Calculated properties

Crystal  Symmetry  System  Method  Volume per atom [Å³ per atom]
Ti3Ag2Ga  P4/mmm  -  HSE06  16.5
HfNi2Si2  I4/mmm  -  BLYP  14.2
Ti3N  P6_322  -  TM  13.7
Ir3CuAl4  P4/mmm  -  HSE06  13.3
InGaPSb  Pmm2  +3% uniaxial strain along [100]  r²SCAN  27.5
Be2Zr  P6/mmm  -  HISS  13.5
Zn3Cd3Se2Te4  P3m1  -  HSE06  30.1
Ta5Al  Cmmm  -  r2SCAN+D3(BJ)-ATM  17.5